Calculated properties

delafossite AgRhO2 (R-3m), (11-20) surface, 6.2 Å film by SCAN (remark: doubtful: it includes the strain energy of another functional's geometry) → surface formation energy 1.5 J m⁻²
CuPt-ordered GaP$_{0.5}$As$_{0.5}$, (11$\bar{2}$0)-oriented surface, film thickness 5.9 Å by PBEsol → surface formation energy 0.8 J m⁻²